## TlI, sheet, +0.5% biaxial strain in its plane
PBEsol results
E_vac − E_VBM: 5.19 eV

## YTe2I2, 2D slab
PBEsol results
E_vac − E_VBM: 5.56 eV